First-principles data

Within HSE06 hybrid DFT, Pt3Se4Te2 (P-3m1) (remark: doubtful: it includes the strain energy of another functional's geometry) is found to have a formation energy of -0.45 eV per atom.
CuNi2Sb (Fm-3m) was studied in MACE-MPA-0 (machine-learned potential), where its formation energy equals -0.09 eV per atom.
Within r2SCAN meta-GGA, silver lanthanum tungstate (I-4) is found to have a formation energy of -2.47 eV per atom.
ZrAuAl2 (P4/mmm) was studied in MS-PBEl, where its formation energy equals -0.67 eV per atom.
ZrHf2S6 (Cm) was studied in mBEEF, where its formation energy equals -1.65 eV per atom.
ReMoSi (P-62m) was studied in BLYP (remark: doubtful: it includes the strain energy of another functional's geometry), where its formation energy equals 0.01 eV per atom.
SnHf2S6 (C2/m) was studied in mBEEF (remark: doubtful: it includes the strain energy of another functional's geometry), where its formation energy equals -1.25 eV per atom.
cesium orthoborate (P6_3/m) was studied in MACE-MPA-0+D3(BJ) (machine-learned potential), where its formation energy equals -2.07 eV per atom.